Ta2MoCN2 (Amm2), (010) surface, 4.5 Å film
functional: r2SCAN meta-GGA
mean nearest-neighbor separation: 1.977 Å
film thickness measured between the outermost atomic centers: 3.552 Å
smallest interatomic separation: 1.973 Å